DFT results

Formula  Case  Theory  Remark  Shortest O–Mo bond length between adsorbate and surface [angstrom]  r(C–H) within the adsorbate [angstrom]  Intra-adsorbate C–C bond length [angstrom]  r(C–O) within the adsorbate [angstrom]
CH3CH2O adsorbed on Mo(110) precovered with 4.5 N(CH3)2 per nm²  1.12 nm² cell  rev-vdW-DF2  the layer rearranges into a higher form than its reference, and a lower one may exist  2.13  1.10  1.51  1.45